DFT-PBE predicts that Ti2Si3C5 in R3m (+1.5% biaxial strain in the (0001) plane) has an out-of-plane strain ε⊥ for the (0001) orientation of -0.734 %.
DFT-PBE gives Nb3N2 in R-3m (+2% biaxial strain in the (0001) plane) an out-of-plane strain ε⊥ for the (0001) orientation of -1.788 %.
DFT-r2SCAN predicts that RuV2CoO6 in R3 (-1% biaxial strain in the (0001) plane) (remark: doubtful) has an out-of-plane strain ε⊥ for the (0001) orientation of 1.203 %.
r2SCAN+D3(BJ) gives AlB3N2P2 in P3m1 (-1.2% biaxial strain in the (0001) plane) an out-of-plane strain ε⊥ for the (0001) orientation of -0.014 %.
DFT-PBE predicts that YBe2N2Cl in P-6m2 (+1.6% biaxial strain in the (0001) plane) has an out-of-plane strain ε⊥ for the (0001) orientation of -0.160 %.
DFT-PBEsol predicts that ordered In0.25Al0.75P0.5As0.5 in R3m (-2.25% biaxial strain in the (0001) plane) has an out-of-plane strain ε⊥ for the (0001) orientation of 1.311 %.
DFT-PBE gives alpha-lithium nitride (+1% biaxial strain in the (0001) plane) an out-of-plane strain ε⊥ for the (0001) orientation of -0.100 %.
DFT-PBE gives yttrium monotelluride in P-6m2 (+2.25% biaxial strain in the (0001) plane) an out-of-plane strain ε⊥ for the (0001) orientation of -1.411 %.
DFT-PBEsol predicts that C14 Al2Hf in P6_3/mmc (-1.6% biaxial strain in the (0001) plane) has an out-of-plane strain ε⊥ for the (0001) orientation of 0.847 %.
PBE+D3(BJ) predicts that NbLuSe4 in P-6m2 (-0.5% biaxial strain in the (0001) plane) has an out-of-plane strain ε⊥ for the (0001) orientation of 0.360 %.
DFT-PBE predicts that calcite-type gallium borate in R-3c (+3% biaxial strain in the (0001) plane) has an out-of-plane strain ε⊥ for the (0001) orientation of -2.026 %.
DFT-PBE gives Ti3B2Si in P6_3/mmc (-1.6% biaxial strain in the (0001) plane) an out-of-plane strain ε⊥ for the (0001) orientation of 1.325 %.
DFT-PBEsol gives manganese metastannate in R3c (+2% biaxial strain in the (0001) plane) an out-of-plane strain ε⊥ for the (0001) orientation of -2.166 %.
DFT-PBE gives corundum-type In2O3 in R-3c (+3.6% biaxial strain in the (0001) plane) an out-of-plane strain ε⊥ for the (0001) orientation of -3.334 %.
r2SCAN+D3(BJ) gives WTaS4 in P-6m2 (-1.5% biaxial strain in the (0001) plane) an out-of-plane strain ε⊥ for the (0001) orientation of 0.426 %.
DFT-PBE gives Sn7Si5 in P3m1 (-3% biaxial strain in the (0001) plane) an out-of-plane strain ε⊥ for the (0001) orientation of 1.962 %.